[MACE-MPA-0 (machine-learned potential)] Hg4Mg4TeSSe6 (space group No. 8): V/N = 29.3 Å^3/atom
[MS-B86bl] In3WMn4 (space group No. 123) (remark: doubtful: it includes the strain energy of another functional's geometry): formation energy from the elements = 0.17 eV/atom
[DFT (PBEsol)] BiLi3Se4 (space group No. 65): V/N = 20.4 Å^3/atom
[PET-OMAD-S (machine-learned potential)] BiYRbH (space group No. 160), with the lattice vectors of RbInBiH: second-order elastic constant C44 = 12.22 GPa, Poisson's ratio (Voigt–Reuss–Hill average) = 0.413, longitudinal acoustic velocity (polycrystalline average) = 2.405 km/s, transverse wave speed c_T in a polycrystalline solid = 0.927 km/s, Debye characteristic temperature from elastic data = 99.34 K
[r2SCAN meta-GGA] Ga2Ni3IrCo2 (space group No. 115): total magnetic moment per atom = 0.58 μB per atom
[DFT (PBEsol)] Ti3MoCu2 (space group P-3m1): formation energy from the elements = -0.09 eV/atom
[r2SCAN meta-GGA] GeSe (germanium selenide) (space group No. 194), under 1 GPa: N(E) within ~0.2 eV of E_F = 0.134 states/eV per atom
[DFT (PBEsol)] cesium silver bismuth chloride double perovskite (space group No. 225): calculated E_g = 1.59 eV [measured: band gap = 2.77 eV (double perovskite)]